Computed values

When a Fe interstitial defect (Fe_i) in alpha-Si3N4 is calculated with DFT (r2SCAN), the shortest Fe–N bond length, q = +2 is 2.24 angstrom, the shortest Fe–N bond length, q = +1 is 2.30 angstrom, the shortest Fe–N bond length, q = 0 is 2.11 angstrom, the shortest Fe–N bond length, q = -2 is 2.01 angstrom, the shortest Fe–N bond length, q = -3 is 2.18 angstrom and the shortest Fe–Si bond length, q = -4 is 2.12 angstrom.
We ran PBEsol (partly with r2SCAN force constants) + T-matrix and Boltzmann transport on a S-on-P substitution (S_P) in zinc-blende BP (charge state +1, free-carrier scattering neglected) (remark: the same calculation in r2SCAN missed its lab check on dopants that give free carriers) and found that its defect density threshold for 10% suppression of κ_ph at room temperature is 2.8e+20 cm⁻³.
When the H-transfer step from adsorbed CH3CH2C(O)CHCCHCHCH to the Ru(0001) surface, CH3CH2C(O)CHCCHCHCH* → CH3CHC(O)CHCCHCHCH* + H* is calculated with r2SCAN+rVV10//rev-vdW-DF2 (remark: not checked against measurements), the ΔE_rxn (species adsorbed separately) is -0.67 eV.
We ran DFT (r2SCAN) on C substituting for Si at the coincidence interface of C54 TiSi2(001) with Si-terminated 3C-SiC(111) (substituting for Si 0.6 Å from the interface plane, one solute atom per 0.59 nm², matched at 3:7 surface cells, rotated by 10.7°, SiC strained by 1.6% and 1%, with a the shortest axis and c the longest) (remark: not checked against measurements; an idealized interface, with no sites tried inside the SiC; the solute relaxes over 1 Å off that site) and found that its E_seg vs. substitutional solute in bulk TiSi2 (E_seg < 0: segregation favored) is -1.77 eV.
When a N interstitial defect adjacent to a N interstitial defect (N_i–N_i) in m-HfO2 (lowest-energy configuration for each charge state) is calculated with hybrid DFT (HSE06) (remark: not checked against measurements), the trap level E_t − E_v (4+/2+) is 1.03 eV, the d(E_T − E_V)/dp, +4/+2 level is 8 meV/GPa and the pressure coefficient of E_C − ε(+4/+2) is -7 meV/GPa.
When a H-on-O substitution (H_O) in β-Ga2O3 (space group C2/m, #12) (threefold-coordinated O site with two tetrahedral Ga neighbors, +1 charge state, free-carrier scattering neglected, defect concentration 1×10²⁰ cm⁻³, T = 300 K, RTA) is calculated with PBEsol (partly with r2SCAN force constants) + T-matrix and Boltzmann transport (remark: the same calculation in r2SCAN missed its lab check on dopants that give free carriers; the defect's scattering is probably a little low), the vibrational frequency below which modes carry 50% of the phonon heat flux is 2.1 THz and the phonon mean free path Λ corresponding to a normalized cumulative thermal conductivity of 50% is 79 nm.
When the 180° domain wall on (31-40) in wurtzite ZnO (an IDB* with a kink every 3½ cells, whose step moves those kinks, at +5% biaxial strain across the polar axis) is calculated with DFT (PBEsol) (remark: not checked against measurements), the γ_DW is 118.3 mJ/m², the E_a for one-step motion of the whole domain wall, per unit area is 25.7 mJ/m² and the polarisation change across the domain wall is 127.5 μC/cm2.
When Mo(CO)6 adsorbed on a full inhibitor layer of butanoic acid (bound by nPrCOOH + OH* → C4H7O2* + H2O; 4.5 per nm²) on a-Al2O3 (7.2 OH/nm²) (cell footprint 1.11 nm²) is calculated with transition-state theory on r2SCAN+rVV10 (remark: not checked against measurements; one patch of a glass that a learned potential made; the slab has a lower form; with estimated vibrations), the E_a(molecular desorption, 250 °C) in the Arrhenius rate law is 0.39 eV, the log10 of the prefactor of molecular desorption in s⁻¹ at 250 °C is 16.4, the log10 of the rate constant for non-dissociative desorption in s⁻¹ at 150 °C is 11.7 and the log10 of the rate constant for non-dissociative desorption in s⁻¹ at 250 °C is 12.7.
We ran DFT (PBEsol) on N at the coincidence interface of Rh(111) with Ta-terminated WC-type TaN(0001) (one solute atom per 1.00 nm², matched at 16:13 surface cells, rotated by 13.9°, TaN strained by 1.5% and 1.5%) (remark: the same calculation in r2SCAN missed its lab check; an idealized interface, with no sites tried inside the TaN; the conductor would break within itself first) and found that its Rice-Wang change in work of separation per solute atom, solute on the Rh fracture surface (negative if embrittling) is -0.12 eV.
When the third transition state in the aqueous cleavage of the Ge-Ge bond of GeH(GeH3)(OH)-GeH3 (a cluster model of germanium) by OH⁻ (3 further explicit waters, etchant at 1 mol/L, associative path; at this point: H transfer) is calculated with ωB97M-V/SMD//B3LYP-D4, the IAO atomic charge at the Ge centre is 1.01 e and the partial charge on the leaving germanium from intrinsic atomic orbital analysis is -0.05 e.
When w-AlN:Gd with Gd at 33.3% of cation sites (no applied stress, one SQS realization with cell contents Al32Gd16N48, uniformly poled (one domain)) is calculated with hybrid DFT (HSE06) (remark: not checked against measurements), the second-order elastic constant C11 is 246 GPa, the second-order elastic constant C12 is 125 GPa, the second-order elastic constant C13 is 117 GPa, the second-order elastic constant C33 is 235 GPa and the second-order elastic constant C44 is 70 GPa.
When the reaction Ta(CH3O)* → Ta* + CH3O* on N-terminated ε-TaN(10-11) is calculated with harmonic transition-state theory on RPBE//rev-vdW-DF2, the log10 of the rate constant of the forward reaction in s⁻¹ at 200 °C is -3.1, the log10 of the rate constant of the forward reaction in s⁻¹ at 300 °C is -0.5, the log10 of the rate constant of the forward reaction in s⁻¹ at 400 °C is 1.3 and the log10(k_rev/s⁻¹) at 300 °C, per site at unit coverages is 9.4.